BaMg2Ag4 [I4/mmm] was studied in TM, where its E_f equals -0.1 eV atom⁻¹.

Within r2SCAN, Y2Ag2Cd3 [C2/m] is found to have an E_f of -0.3 eV atom⁻¹.

WCo2Ni [P4/mmm] was studied in r2SCAN, where its E_f equals 0.1 eV atom⁻¹.

In3S4 [Cmmm] was studied in r2SCAN, where its E_f equals -0.7 eV atom⁻¹.

Within WC, Pb4SnSe2Te3 [R-3m] (remark: doubtful: it includes the strain energy of another functional's geometry) is found to have an E_f of -0.4 eV atom⁻¹.

CsAuBr2 [P4/nmm] was studied in HSE06, where its E_f equals -1.0 eV atom⁻¹.

Within LDA, Rh4Sb4SeS3 [R3] (remark: doubtful: it includes the strain energy of another functional's geometry) is found to have an E_f of -0.7 eV atom⁻¹.

Within rev-vdW-DF2, TiNi2Si6 [P-3m1] (remark: doubtful: it includes the strain energy of another functional's geometry) is found to have an E_f of -0.3 eV atom⁻¹.

NbMo2Se2Te4 [P3m1] was studied in PBEsol (remark: doubtful: it includes the strain energy of another functional's geometry), where its E_f equals -0.4 eV atom⁻¹.

Within PET-OMat-S+D3(BJ) (machine-learned potential), Al2TeSe [P3m1] is found to have an E_f of -0.4 eV atom⁻¹.

Within TM, CeInOSe2 [P4/nmm] (remark: doubtful: it includes the strain energy of another functional's geometry) is found to have an E_f of -1.9 eV atom⁻¹.

NbMoCo [P1] was studied in PBEsol, where its E_f equals 0.1 eV atom⁻¹.